DFT results

* Hf₂ScS₄ (No. 65): PBEsol net magnetic moment 0.0 μB/atom
* KGaS₂ (potassium gallium disulfide) (No. 166): r²SCAN electronic permittivity 5.41, lowest optical vibration at Γ 98 cm⁻¹, highest vibration at Γ, with the longitudinal shift 339 cm⁻¹, lowest polar vibration 98 cm⁻¹, static birefringence 1.65